Compound  System  Method  Remark  Thermochemical threshold at 0 K [eV]
gas-phase dissociative ionization e⁻ + MoCp(allyl)(CO)2 → MoCp(CO)2⁺ + allyl + 2 e⁻  -  r²SCAN-D4//ωB97X-D3(BJ)  not checked against measurements; a ground state's spin is unsure  10.21
gas-phase dissociative ionization e⁻ + PhCHO → Ph⁺ + HCO + 2 e⁻  parent molecule: benzaldehyde  PBE0-D3(BJ)//ωB97X-D3(BJ)  -  12.43